DFT results

* C20H20S2 (P-1): HSE06+D3 cell length a 4.625 angstrom, length of lattice vector b 7.362 angstrom, lattice constant c 12.29 angstrom, theoretical density 1.332 g/cm^3, ⟨dNN⟩ 1.176 angstrom, shortest bond length from C to its first coordination sphere 1.083 angstrom
* BiTl2FeO6 (P1), spins up-up-down: SOGGA calculated band-gap energy 0.22 eV
* Co5 Fe2 (C2/m): N12 calculated band-gap energy 0.00 eV
* La2Y3PdPt (P-1), -0.75% biaxial strain in the (001) plane: PET-OMat-S (machine-learned potential) E_strain 0.817 meV per atom, mean in-plane stress (negative in compression) -0.624 GPa
* SnGeSSe3 (P3m1), +0.8% biaxial strain in the (0001) plane: LDA calculated band-gap energy 0.00 eV
* hafnon (HfSiO4), (001) in-plane biaxial strain of -0.5%: HSE06 calculated Eg^dir 7.711 eV, E_strain 0.845 meV per atom, mean in-plane stress (negative in compression) -2.196 GPa
* zinc-blende BeTe: HSE06+BSE index of refraction at 589 nm (excitons included) 3.016; vs experimental value: refractive index = 2.65 (at 589 nm)
* Ag1 Au1 Ge1 O2 (C2/c): WC directional harmonic mean hole mass ⟨1/mh*⟩⁻¹ 0.486 m₀